Crystal, Symmetry, Case, Method, Remark, Result
Au₈ZnAl₂, #2, "(100)-oriented surface, 9.0 Å thin film", PBEsol, "doubtful: the cells may differ in a second way, such as a distortion that only some of them made, so their differences needn't come from the stated change", workfunction 4.83 eV
2H-NbTe₂, -, "free-standing 2D crystal, 3-layer", rev-vdW-DF2, -, workfunction 5.28 eV
NiAu6Cu5, Immm, -, r²SCAN, -, computed VBM–CBM gap 0.00 eV
PtNi₂Cu₅, #139, "(100)-oriented surface, 3.6 Å thin film", r²SCAN, -, computed VBM–CBM gap 0.00 eV
Zn2Ge3O8, -, "(100) film, about 10 Å thick (on the ordered crystal's own axes), with Cd for the outermost Zn", HSE12s, -, EA 2.28 eV
PdNiCuGa, #119, "silicon incorporated on the gallium sublattice (Si_Ga), substituted fraction x = 1/8", r2SCAN+SOC, -, DOS near EF (about ±0.4 eV) 0.328 states/eV per atom
Co₂Cu₂Al, #166, "(101̄1)-oriented surface, 6.6 Å thin film", EAM (force field), -, specific surface energy 1.71 J/m2
ordered In₀.₆₂₅Al₀.₃₇₅As₀.₅Sb₀.₅, #160, "selenium incorporated on the antimony sublattice (Se_Sb) (site 4 of 4), substituted fraction x = 1/12", MACE-MPA-0 (machine-learned potential), -, energy of substitution -0.50 eV